| crystal | space group | functional | atomic volume [A^3/atom] |
|---|---|---|---|
| Sr3Ti2ZrO9 | P-3m1 | CAM-B3LYP | 12.6 |